First-principles data

Sc2TiN2 in R-3m was studied in PET-MAD-S 1.6 (machine-learned potential), where its bulk modulus equals 129 GPa.
Ca2PBr in R-3m (in the Ca2PI lattice) was studied in DFT-PBEsol, where its bulk modulus equals 26 GPa.
YInO3 (yttrium indium oxide) in Pnma was studied in MACE-MPA-0 (machine-learned potential), where its bulk modulus equals 147 GPa.
Within PET-OMat-S (machine-learned potential), MgZn5S3Se3 in P3m1 is found to have a bulk modulus of 59 GPa.
Ta3NbAs4Se4 in Pm was studied in MACE-MPA-0 (machine-learned potential) (remark: doubtful: it relaxed to a cell whose proportions differ from the given one's by over 8%), where its bulk modulus equals 113 GPa.
Within PET-OMat-S (machine-learned potential), AgHg2GaS4 in I-42m is found to have a bulk modulus of 54 GPa.
Sc2Te in P63mc was studied in DFT-PBEsol, where its bulk modulus equals 60 GPa.
Within DFT-PBEsol, SrMg5 in P6/mmm is found to have a bulk modulus of 31 GPa.
Within PET-OMAD-S (machine-learned potential), LiIrIn2 in Fm-3m is found to have a bulk modulus of 110 GPa.
Within PET-MAD-S 1.6 (machine-learned potential), Ti3Nb3Au2 in R32 is found to have a bulk modulus of 157 GPa.
LiAgGa2Se4 in I-4 was studied in N12, where its bulk modulus equals 45 GPa.
Within PET-MAD-S 1.6+D3(BJ) (machine-learned potential), InGa2Al3Sb6 in P3m1 is found to have a bulk modulus of 50 GPa.
Within DFT-PBEsol, Rb2KAlF6 in P-3m1 is found to have a bulk modulus of 14 GPa.
Within MACE-MPA-0 (machine-learned potential), InYTe2 in R3m is found to have a bulk modulus of 26 GPa.
ordered Sc1.5In0.5YN3 in P3m1 was studied in PET-OMAD-S (machine-learned potential), where its bulk modulus equals 183 GPa.
TiIrAgAl6 in P4mm was studied in PET-OMat-S (machine-learned potential), where its bulk modulus equals 91 GPa.
Within PBEsol+D3, RbHgF in P4/nmm (remark: doubtful: it relaxed to a cell whose proportions differ from the given one's by over 8%) is found to have a bulk modulus of 39 GPa.
Nb2Mo4IrGa in Pm was studied in PET-OMAD-S (machine-learned potential), where its bulk modulus equals 225 GPa.
CaNi2Al in R-3m was studied in DFT-PBEsol, where its bulk modulus equals 71 GPa.
Within PET-OMat-S (machine-learned potential), SnGe4 in Imma is found to have a bulk modulus of 50 GPa.
ordered InP0.4As0.4Sb0.2 in R3m was studied in PET-MAD-S 1.6 (machine-learned potential), where its bulk modulus equals 56 GPa.
Within DFT-PBEsol, ordered Zn0.5Hg0.5S in P3m1 is found to have a bulk modulus of 66 GPa.
Within MACE-MPA-0 (machine-learned potential), ZnCdHgSe2Te in Cm is found to have a bulk modulus of 42 GPa.
Within DFT-PBEsol, ordered LiCd0.5Zn0.5As in R3m is found to have a bulk modulus of 56 GPa.